{"formula": "gas-phase reaction AlH2(CH3CH(CH3)O) → AlH2 + CH3CH(CH3)O", "xc": "a collision-limit estimate on PBE0-D3(BJ) with Lindemann falloff", "remark": "not checked against measurements", "common logarithm of an upper bound to k in s⁻¹ at 300 °C, N2 bath gas at 100 Pa": -23.3}